Computed values

TaRhS4 (tantalum rhodium sulfide), free-standing 2D crystal
functional: PET-MAD-S 1.6 (machine-learned potential)
formation energy: -0.94 eV atom⁻¹

NiPt3O8 (nickel platinum oxide) (P-3m1, no. 164)
functional: PBE
remark: doubtful: it includes the strain energy of another functional's geometry
formation energy: -0.50 eV atom⁻¹

MnTiI6 (R3), sheet, 1 layer
functional: LDA
remark: doubtful: it includes the strain energy of another functional's geometry
formation energy: -0.85 eV atom⁻¹

Sc4InGa2AlN8 (Cm, no. 8)
functional: PBEsol
formation energy: -1.19 eV atom⁻¹